First-principles data

compound  case  functional  remark  average reaction energy per molecule [eV]
clean W(110) surface  full inhibitor layer of (tert-butyl)(dimethylamino)dimethylsilane (bound by SiMe2(tBu)(NMe2) → SiC8H20N* + ½ H2), grafting density 2.0 molecules/nm², 1.48 nm² simulation cell  rev-vdW-DF2//r²SCAN+rVV10  r2SCAN+rVV10 missed its lab check on layers' densities and losses; its electronic state is in doubt  -1.16